Meep, on r²SCAN run on Nb3CoSe6 (P6322, hexagonal) finished: wire-grid extinction ratio at 365 nm = 24.8 dB, wire-grid transmittance at 365 nm = 67 %